Calculated properties

formula; symmetry; functional; result
Sc2B3C5; Amm2; PBE; energy of formation -0.43 eV/atom
Ir3Np; Pm-3m; r²SCAN; "largest atomic moment 2.60 μB; magnetisation 0.00 T; size of the spin polarisation at Fermi level 0.0 %; lead of parallel spins over the best other order -37 meV per magnetic atom"
Fr4HgSb2; R-3m; r2SCAN+rVV10; "density 5.72 g/cm³; energy above competing phases -59 meV/atom"
Nb2NH; P3m1; r²SCAN; energy of formation -0.70 eV/atom